Calculated properties

A sheet of 2H-TaS2 (space group P63/mmc) (4 layers) was studied in PBE+D3(BJ), where its mean nearest-neighbor separation equals 2.467 Å, its thickness between the outermost atoms equals 20.76 Å and its mean layer spacing equals 5.873 Å.
Within PBE+D3(BJ), an ultrathin sheet of HfTe2 (hafnium ditelluride) (space group P-3m1) (1-layer) is found to have a mean nearest-neighbor separation of 2.879 Å, a thickness between the outermost atoms of 3.591 Å and a unit-cell edge length a of 3.898 Å.
A (111) slab of Pd (palladium) (6.7 Å thick layer) was studied in DFT-PBEsol, where its mean nearest-neighbor separation equals 2.738 Å, its geometric slab thickness excluding atomic radii equals 4.476 Å and its smallest interatomic separation equals 2.738 Å.
a Nb3W2Mo(11-20) slab (space group P3m1) (9.1 Å thick layer) was studied in DFT-PBE, where its mean nearest-neighbor separation equals 2.709 Å, its geometric slab thickness excluding atomic radii equals 6.876 Å and its smallest interatomic separation equals 2.659 Å.